Simulation summary

* aminated monoclinic HfO2(001), with 3.8 bridging NH2 and 3.8 bridging OH per nm², recoil ejection of OH from the surface, kick along the outward normal to the group OH as a whole, which has 2 O-Hf bonds to the surface and whose O lies 1.69 Å below the highest atom, 1.06 nm² cell at 0 K: r2SCAN meta-GGA (remark: not checked against measurements) frozen-atom removal energy (to take neutral OH far away with every atom frozen) 6.69 eV
* bare (100) face of Cu, recoil ejection of Cu from the surface, kick along the outward normal to the Cu atom, which has 8 Cu-Cu bonds to the surface and is outermost, 1.01 nm² cell at 0 K: r²SCAN+rVV10 on r²SCAN geometries (remark: the same calculation in r2SCAN missed its lab check on differences between elements' cohesive energies) frozen-atom removal energy (to take neutral Cu far away with every atom frozen) 4.80 eV
* (100) surface of TiN, initially bare, with 2.8 oxygen atoms added per square nanometer, recoil ejection of TiO from the surface, whole TiO group kicked along the outward surface normal, 5 Ti–N bonds to the surface, group's Ti atom 1.65 Å below the topmost atom, 0.71 nm² cell, 0 K: PBEsol on r²SCAN geometries (remark: not checked against measurements) frozen-atom removal energy (to take neutral TiO far away with every atom frozen) 7.95 eV
* monolayer of MoS2, with one top S in 16 missing, recoil ejection of S from the surface, PKA: outermost S with 3 S–Mo bonds to the surface, direction: outward normal, cell: 1.40 nm², temperature: 0 K: r2SCAN meta-GGA (remark: not checked against measurements) frozen-atom removal energy (to take neutral S far away with every atom frozen) 6.09 eV
* bare p(2×2) buckled-dimer (100) surface of silicon modified by adding 1.7 chlorine atoms per square nanometer, recoil ejection of SiCl from the surface, COM kick to SiCl along the outward normal, 3 Si-Si bonds to slab, group's Si at depth 1.93 Å from topmost atom, A_cell = 1.18 nm², T = 0 K: HSE06 on r²SCAN geometries (remark: the same calculation in r2SCAN missed its lab check on differences between elements' cohesive energies) frozen-atom removal energy (to take neutral SiCl far away with every atom frozen) 6.20 eV
* SiO2 (amorphous, 1.4 free OH/nm²), recoil ejection of OH from the surface, center-of-mass impulse on OH along the outward normal, with its O atom 0.11 Å below the highest atom and 1 O-Si bond to the substrate, cell area 1.45 nm², T = 0 K: HSE06 on r²SCAN geometries (remark: not checked against measurements; a learned potential made the glass) frozen-atom removal energy (to take neutral OH far away with every atom frozen) 5.81 eV
* dimerized Si0.5Ge0.5(100) (2×1) with one Cl adsorbed on every dimer atom, recoil ejection of GeCl from the surface, kick along the outward normal to the group GeCl as a whole, which has 1 Ge-Ge and 2 Ge-Si bonds to the surface and whose Ge lies 2.07 Å below the highest atom, 1.22 nm² cell at 0 K: r²SCAN+rVV10 on r²SCAN geometries (remark: not checked against measurements) frozen-atom removal energy (to take neutral GeCl far away with every atom frozen) 5.53 eV
* bare Al(100), recoil ejection of Al from the surface, kick 50° from the outward normal at a random open azimuth to the Al atom, which has 8 Al-Al bonds to the surface and is outermost, 1.27 nm² cell at 0 K: r2SCAN meta-GGA (remark: this method missed its lab check on differences between elements' cohesive energies) frozen-atom removal energy (to take neutral Al far away with every atom frozen) 4.20 eV
* β-phase Si3N4(0001) functionalized with 6.0 OH nm⁻² and 6.0 NH nm⁻², recoil ejection of H from the surface, H bonded to 1 surface O atom and 0.07 Å lower than the highest atom, initial velocity along the outward normal, 1.50 nm² supercell, T = 0 K: PBEsol on r²SCAN geometries (remark: not checked against measurements) frozen-atom removal energy (to take neutral H far away with every atom frozen) 5.23 eV
* one-layer-thick 2D WSe2, recoil ejection of Se from the surface, kick 25° from the outward normal at a random open azimuth to the Se atom, which has 3 Se-W bonds to the surface and is outermost, 1.51 nm² cell at 0 K: r²SCAN+rVV10 on r²SCAN geometries (remark: not checked against measurements) frozen-atom removal energy (to take neutral Se far away with every atom frozen) 6.07 eV
* bare (10-10)-oriented GaN surface, recoil ejection of N from the surface, kick 50° from the outward normal at a random open azimuth to the N atom, which has 3 N-Ga bonds to the surface and is outermost, 0.99 nm² cell at 0 K: PBEsol on r²SCAN geometries (remark: not checked against measurements) frozen-atom removal energy (to take neutral N far away with every atom frozen) 7.40 eV
* fluorinated α-Al2O3(1-102), with 8.2 terminal F and 8.2 bridging F per nm², recoil ejection of AlF from the surface, kick along the outward normal to the group AlF as a whole with ligands that it shared with its neighbours, which has 5 Al-O and 2 F-Al bonds to the surface and whose Al lies 3.19 Å below the highest atom, 1.22 nm² cell at 0 K: PBEsol on r²SCAN geometries (remark: not checked against measurements) frozen-atom removal energy (to take neutral AlF far away with every atom frozen) 14.00 eV
* bare W(100), recoil ejection of W from the surface, kick along the outward normal to the W atom, which has 9 W-W bonds to the surface and is outermost, 0.80 nm² cell at 0 K: r²SCAN+rVV10 on r²SCAN geometries (remark: the same calculation in r2SCAN missed its lab check on differences between elements' cohesive energies; r2SCAN probably overstates the slab's magnetism; the free atom's calculated spin isn't the real one's) frozen-atom removal energy (to take neutral W far away with every atom frozen) 8.21 eV
* bare AlN(10-10), recoil ejection of N from the surface, kick along the outward normal to the N atom, which has 4 N-Al bonds to the surface and lies 0.84 Å below the highest atom, 0.93 nm² cell at 0 K: r²SCAN+rVV10 on r²SCAN geometries (remark: not checked against measurements) frozen-atom removal energy (to take neutral N far away with every atom frozen) 10.24 eV
* bare Ge(100), with buckled dimers (p(2×2)), recoil ejection of Ge from the surface, kick along the outward normal to the Ge atom, which has 4 Ge-Ge bonds to the surface and lies 1.62 Å below the highest atom, 1.28 nm² cell at 0 K: r²SCAN+rVV10 on r²SCAN geometries (remark: the same calculation in r2SCAN missed its lab check on differences between elements' cohesive energies) frozen-atom removal energy (to take neutral Ge far away with every atom frozen) 6.79 eV